We ran SevenNet-0 (machine-learned potential) on trigonal Se1 Te2 Zn3 in No. 156 and found that its lowest ω_opt(Γ) (< 0 if imaginary) is 24.07 cm⁻¹. We ran PET-MAD-S 1.6 (machine-learned potential) on tetragonal As2 Ga1 P1 Sb2 in No. 119 and found that its lowest ω_opt(Γ) (< 0 if imaginary) is -73.78 cm⁻¹.